First-principles data

Q: What does r²SCAN give for interstitial O (O<sub>i</sub>) diffusion in AlTi<sub>2</sub>N (P6<sub>3</sub>/mmc, No. 194) (highest saddle point for diffusion in the (001) plane, O coordinated by 2 Al and 1 Ti)?
A: The d<sub>min</sub>(O-Al) is 1.83 Å, the d<sub>min</sub>(O-Ti) is 1.95 Å, the distance between the O atom and the closest Al site of the perfect lattice is 1.62 Å and the jump length of O is 1.95 Å.

Task: estimate the r²SCAN result for the Ti-O pair (Ti on Al's site and interstitial O) in RuAl (Pm-3m) (CsCl type structure, 108-site supercell, 3.43 Å apart, sharing no host neighbours, O beside 2 Al and 2 Ru).
Answer: d<sub>min</sub>(O-Al) 1.81 Å